Calculations on the (100) TaNbCTe surface (Imm2, #44) (d_slab = 6.4 Å) with PET-MAD-S 1.6 (machine-learned potential) yield a surface energy σ of 0.95 J m⁻².
Calculations on the (11-20) surface of RuWN2 (ruthenium tungsten nitride) (P3m1, #156) (d_slab = 4.2 Å) with LDA yield a ⟨dNN⟩ of 1.934 Å, a z_max − z_min of the slab's atomic positions of 2.941 Å and a minimum nearest-neighbour distance of 1.904 Å.
Calculations on the (001) B20 manganese silicide surface (d_slab = 6.7 Å) with LDA (remark: doubtful: it includes the strain energy of another functional's geometry) yield a surface energy σ of 2.83 J m⁻².
Calculations on a (010) thin film of KO3Cl (with a thickness of about 11 Å) with PBEsol yield an E_vac − E_CBM of 1.64 eV.
With revTPSS, we obtain for a free-standing 2D crystal of ordered Sn0.5Ge0.5Bi2Se4 a theoretical electronic gap between occupied and empty levels of 0.000 eV.
With PBEsol, we obtain for the (110) ditantalum pentoxide surface (Cmmm, #65) (d_slab = 7.4 Å) an E_vac − E_CBM of 3.97 eV. In experiments on Ta2O5 (phase not stated), the electron affinity is 3.3 eV.
Calculations on LuNbS6 (lutetium niobium sulfide) (Pm, #6) with SevenNet-l3i5+D3(BJ) (machine-learned potential) yield a formation energy of -1.13 eV per atom.
With PBE, we obtain for a free-standing 2D crystal of chromium silicon tritelluride a magnetic moment of 0.60 μ_B/atom.
With PBEsol+D3(BJ), we obtain for a neutral Cd vacancy in ordered Cd0.5Zn0.5O (P3m1, #156) (periodic cell with 36 atoms) (remark: doubtful: the moment doesn't fit the electron count, so bands are partly filled on this k-mesh) a total magnetic moment per cell of 1.867 Bohr magnetons and a highest spin magnetic moment among all atomic sites of 0.255 Bohr magnetons.
With HSE06, we obtain for Al2NP (P3m1, #156) a theoretical smallest valence-to-conduction band gap at the same k-point of 0.234 eV.
With PBEsol, we obtain for OsRu3GeSn3 (P1, #1) a mixing energy relative to Ru4GeSn3 and Os4GeSn3 in the R3 structure of -5.573 meV atom⁻¹.
Calculations on a neutral Mo self-interstitial in Mo2SBr2 (Cmcm, #63) (periodic cell with 30 atoms) with r²SCAN+rVV10 yield a largest displacement of a host atom of 0.352 Å.